Computed values

[PBE] Ga4AlIn3Sb8 (R3m) (remark: doubtful: it includes the strain energy of another functional's geometry): energy of mixing ΔE_mix (reference states: GaAlSb2 and GaInSb2, both in space group R3m) = 2.791 meV atom⁻¹